Formula & Space group & Functional & Formation energy [eV/atom] \\
\hline
U4PSe3 & P2/m & r2SCAN & -1.45 \\